When an O atom (bonded to 1 In and 2 Ga at 1.82 to 2.05 Å) in a-InGaO (In:Ga = 1:5) (pristine, quenched model 5) is calculated with HSE06 on r2SCAN geometries (remark: such values missed their lab check; a learned potential made the glass; the sign means little, as η is near 1), the ¹⁷O quadrupolar coupling constant C_Q is 4.99 MHz.